an intermediate of the gas-phase reaction RuCp2 + Si(NH2)4 → Ru(NH2)Cp + Si(NH2)3(cyclo[CHCHCHCHCH]), singlet, with both the old and the new bonds; second reactant: a molecular model of an amino group; surface modeled: silicon nitride by ωB97X-D3(BJ) -> Si-C internuclear distance for the bond formed in going from reactants to products 1.93 Å, Mayer bond order (MBO) of the Si–C bond created during the reaction 0.91
3-atom Pd nucleus on a Cu(111) substrate, lowest-energy flat-lying configuration by r2SCAN+rVV10 -> shortest Pd-Pd bond length in the cluster 2.72 Å, nearest-neighbour distance to surface Cu 2.45 Å, net Bader charge of the cluster -0.52 e, total Hirshfeld spin moment of the cluster 0.0 μ_B, adhesion energy of the cluster to the support, without cluster relaxation energy (positive = attractive) 7.82 eV